Simulation summary

Task: estimate the DFT (PBEsol) result for PdPb2 (I4/mcm) (r2SCAN structure).
Answer: areal ballistic conductance for transport normal to the (001) plane 0.572 ×10¹⁵ S/m², areal ballistic conductance for transport normal to the (100) plane 0.628 ×10¹⁵ S/m², areal ballistic conductance for transport normal to the (110) plane 0.620 ×10¹⁵ S/m², areal ballistic conductance for transport normal to the (101) plane 0.604 ×10¹⁵ S/m² and areal ballistic conductance for transport normal to the (111) plane 0.604 ×10¹⁵ S/m²